## (01-12)-oriented BiSc₃Te₂ surface (R-3m, rhombohedral)
DFT (r2SCAN) results
remark: on (01−12), with the saddle 0.07 eV below the gas
r²SCAN barrier height Eb for dissociative chemisorption of gaseous H₂: 0 eV